Calculated properties

SrIrO₃ on the AO termination of BaZrO₃ (strain ε = −2%) by GGA-PBEsol => interfacial work of separation 3.40 J m⁻²